We ran r²SCAN+D3(BJ) on LaPtI [P-3m1] and found that its hole eff. mass (directional harmonic avg.) is 0.679 m_0.

We ran optPBE-vdW on ordered Pb2SnSe0.5S0.5Te2 [C2, monoclinic] (remark: doubtful) and found that its hole eff. mass (directional harmonic avg.) is 0.110 m_0.

We ran optPBE-vdW on BiTeF [P63mc] and found that its hole eff. mass (directional harmonic avg.) is 0.489 m_0.

We ran GGA-PBEsol on the barium scandium bismuth oxide Ba2ScBiO6 [Fm-3m, cubic] (remark: doubtful) and found that its hole eff. mass (directional harmonic avg.) is 1.123 m_0.

We ran TPSS on Mg8SeSTe6 [Pm] (remark: doubtful) and found that its hole eff. mass (directional harmonic avg.) is 0.571 m_0.

We ran r²SCAN on ordered Cd0.8Hg0.2Te [I-4, tetragonal] and found that its hole eff. mass (directional harmonic avg.) is 0.163 m_0.

We ran EV93 on the lithium silver gold sulfide Li4AgAu3S4 [C2/m, monoclinic] and found that its hole eff. mass (directional harmonic avg.) is 0.477 m_0.

We ran GGA-PBEsol on AuInSe2 [P1] and found that its hole eff. mass (directional harmonic avg.) is 0.927 m_0, its isotropic shear modulus μ (Hill approximation) is 10.38 GPa, its polycrystalline Young's modulus (Hill) is 27.26 GPa, its highest zone-center phonon frequency of the computed cell is 234.5 cm-1, its νH is 0.313 and its polycrystalline longitudinal sound velocity is 2.239 km/s.

We ran GGA-PBEsol on Cs2TeBr4I2 [I4/mmm, tetragonal] and found that its hole eff. mass (directional harmonic avg.) is 1.087 m_0, its isotropic shear modulus μ (Hill approximation) is 5.95 GPa, its polycrystalline Young's modulus (Hill) is 15.19 GPa, its νH is 0.277 and its polycrystalline longitudinal sound velocity is 2.039 km/s.

We ran optB88-vdW on CaSbS2Br [C2/m, monoclinic] and found that its hole eff. mass (directional harmonic avg.) is 2.886 m_0.

When CaMgAsH [P4/nmm] is calculated with mBJ, the hole eff. mass (directional harmonic avg.) is 0.805 m_0.

We ran r²SCAN on Rb2MnF5Br [I4mm, tetragonal] and found that its hole eff. mass (directional harmonic avg.) is 1.760 m_0 and its max. atomic spin moment ms is 2.623 μ_B.